DFT results

Crystal	Space group	Case	experiment	Theory	Remark	Result
MgScHf2N	P4/mmm, #123	-	-	optB88-vdW	-	average DOS within approximately ±0.2 eV of the Fermi level 0.470 states/eV per atom
Ca2BiCl	R-3m, #166	-	-	HISS+SOC	-	calculated band gap Eg 0.60 eV
Mo3Ru2Ni	P-6m2, #187	-	-	LDA	-	average DOS within approximately ±0.2 eV of the Fermi level 0.877 states/eV per atom
ZnPS3	C2/m	-	-	LDA	-	frequency of the lowest Γ-point optical mode (negative values denote imaginary frequencies) 62.60 1/cm
AlB3N4	Pm	-1.5% uniaxial strain along [001]	-	rev-vdW-DF2	-	calculated lowest direct bandgap 3.723 eV
Ag2Sb	Fm-3m, #225	-	-	BEEF-vdW	-	formation energy from the elements 0.12 eV per atom
InMnGaF6	P312, #149	(0001) in-plane biaxial strain of -3%	-	PET-OMat-S (machine-learned potential)	-	frequency of the lowest Γ-point optical mode (negative values denote imaginary frequencies) 54.10 1/cm
SrClBr	R-3m, #166	+1% equibiaxial strain in (11-20), other strain components zero	-	r2SCAN	-	total energy per atom referenced to zero strain 1.348 meV per atom; ⟨σ∥⟩ (tension positive) 0.674 GPa
HfTi5Mo2Ga4	C2/m, #12	(001) in-plane biaxial strain of +0.8%	-	r2SCAN	-	maximum first-shell bond length around hafnium 3.441 Å; lattice strain Δd/d0 of the (001) planes -0.547 %
HfTaCu	I4mm, #107	-	-	r2SCAN	-	mass density 13.51 g/cm3; ⟨dNN⟩ 2.738 Å; lattice parameter a 3.122 Å; unit-cell edge length c 10.67 Å; avg. NN distance at the Ta site (13 neighbors) 2.965 Å
Cd2SrO3	P-3m1, #164	-	-	PET-OMAD-S (machine-learned potential)	-	bulk modulus B 116 GPa
In5GaP4Sb2	P3m1, #156	-	-	r2SCAN	without LO-TO splitting	highest Γ-point phonon frequency 345 1/cm
CaMgLaGa	F-43m, #216	-	-	PBEsol	without LO-TO splitting	highest Γ-point phonon frequency 213 1/cm
LaAgMg5	P4/mmm, #123	-	-	r2SCAN	-	calculated band gap Eg 0.00 eV
Au2Ga2P2SbAs	P2, #3	-	-	r2SCAN	-	mass density 7.190 g/cm3; ⟨dNN⟩ 2.399 Å; lattice parameter a 5.491 Å; cell length b 6.019 Å; unit-cell edge length c 5.537 Å; lattice angle β of the conventional cell 91.48 °
Al3NP2	P3m1, #156	-	-	HSE06	-	calculated band gap Eg 0.90 eV
CaGa2O4	Cmcm, #63	-	-	MACE-MPA-0 (machine-learned potential)	-	GH 82.54 GPa; isotropic Young's modulus in the Voigt–Reuss–Hill (VRH) scheme 211.0 GPa; νH 0.278; longitudinal sound velocity vl (polycrystalline) 7.074 km s⁻¹; speed of sound (shear waves, polycrystal) 3.920 km s⁻¹; θD from elastic constants 589.0 K
Li3Ag3Sb2O8	R3, #146	-	-	MACE-MPA-0 (machine-learned potential)	-	average volume per atom 14.0 Å^3/atom
Al5Ga	Cmmm, #65	-	-	vdW-DF-C09	-	calculated band gap Eg 0.00 eV
AgZnVS3O	P1, #1	-	-	TASK	-	average electron effective mass 0.85 m_0
Li2PbSSe2	Cmc2_1, #36	-	-	HSE06	-	average volume per atom 25.5 Å^3/atom
CoNiAgAl	Pmm2, #25	-	-	PET-OMat-S (machine-learned potential)	-	average volume per atom 13.3 Å^3/atom
Sr2Sc3InO8	Cm, #8	-	-	HSE06	-	d_min(O–first shell) 2.029 Å; maximum first-shell bond length around oxygen 2.302 Å
27R-SiC	-	(0001) in-plane biaxial strain of +0.8%	unstrained SiC (hexagonal (synthetic moissanite), P63mc): size of the birefringence 0.043 (single crystal, at 589 nm); unstrained SiC (hexagonal, P63mc): refractive index 2.75 (single crystal, at 413.3 nm, 298 K); unstrained SiC (α): electronic permittivity 6.7 (from n squared)	PBEsol	-	frequency of the lowest Γ-point optical mode (negative values denote imaginary frequencies) 98.48 1/cm; average electronic part of the relative permittivity 7.226; direction-averaged n(0) 2.688; optical birefringence (extraordinary minus ordinary) 0.041
P2S3	Pmn2_1, #31	-	-	r²SCAN+D3(BJ)	-	average volume per atom 24.7 Å^3/atom
Al7N2P4As	R3m, #160	-	-	r2SCAN	without LO-TO splitting	highest Γ-point phonon frequency 737 1/cm
C49 TiSi2	-	-	band gap 0 eV (C49, metallic, no gap)	HSE06	-	calculated band gap Eg 0.00 eV
TaMoSe3Te	P3m1, #156	-	-	rVV10	without LO-TO splitting	highest Γ-point phonon frequency 290 1/cm
AgCu2Al	P4/mmm, #123	-	-	PBEsol	-	c13 134.3 GPa; c33 151.5 GPa; c44 90.74 GPa; νH 0.367; longitudinal sound velocity vl (polycrystalline) 4.864 km s⁻¹; speed of sound (shear waves, polycrystal) 2.231 km s⁻¹
VAl	Cmcm, #63	-	-	r²SCAN-L	-	average volume per atom 14.1 Å^3/atom
MgGaAsO	Pca21	-	-	r2SCAN	-	average electronic part of the relative permittivity 7.298; direction-averaged n(0) 2.701
MgHfPd2	Fm-3m, #225	-	-	HSE06	-	average DOS within approximately ±0.2 eV of the Fermi level 0.454 states/eV per atom; mean carrier speed at the Fermi energy 7.746 10⁵ m/s